When a Pt_Al center in ruthenium aluminide (Pm-3m) (chemical potentials bounded by the elemental phases or spontaneous vacancy formation, competing compounds not considered) is calculated with r²SCAN (remark: not checked against measurements), the solution energy (Ru-rich, Pt from bulk Pt) is 0.49 eV and the solution energy (Al-rich, Pt from bulk Pt) is 1.91 eV.
We ran HSE06 + Boltzmann transport with a constant mean free path on NiRhAs (P4/nmm) (relaxed using the r2SCAN functional) (remark: not checked against measurements) and found that its transverse orbital magnetoresistance Δρ/ρ (averaged over three axes, with field times mean free path at 100 T nm) is 1.2 %, its transverse orbital magnetoresistance Δρ/ρ (averaged over three axes, with field times mean free path at 1000 T nm) is 42 %, its longitudinal orbital magnetoresistance Δρ/ρ (averaged over three axes, with field times mean free path at 100 T nm) is 1.3 % and its longitudinal orbital magnetoresistance Δρ/ρ (averaged over three axes, with field times mean free path at 1000 T nm) is 27 %.